Computed values

1. GaCo4Mn3 (001) surface (I4/mmm): RPBE (remark: on the Co side of (001), next to Co and Mn) dissociation barrier of adsorbed N2 (RPBE) 1.00 eV, RPBE energy barrier for dissociative chemisorption of N2(g) 0.53 eV, RPBE dissociative adsorption energy of N2 (adjacent fragments) -1.55 eV, RPBE transition-state energy for N2 dissociation 0.531 eV
2. In5RhLa (001) surface (P4/mmm): RPBE (remark: on the LaIn side of (001), next to In and La) dissociation barrier of adsorbed N2 (RPBE) 1.71 eV, RPBE energy barrier for dissociative chemisorption of N2(g) 1.51 eV, RPBE dissociative adsorption energy of N2 (adjacent fragments) 0.36 eV, RPBE transition-state energy for N2 dissociation 1.51 eV